Simulation summary

compound	space group	system	functional	result
CoNb2O6	Pbcn	(110) surface, ending in O over O and CoNb	r2SCAN+U	mean in-plane tensile surface stress -0.7 N/m
CsSbS2	P21/c	(100) surface, ending in Sb over S	r2SCAN+rVV10	outward relaxation of surface Sb atoms relative to the slab center 0.00 Å